Simulation summary

With DFT-r2SCAN, we obtain for trigonal Al16Hf15TbTi16 (space group P-3m1) an incompressibility of 110 GPa.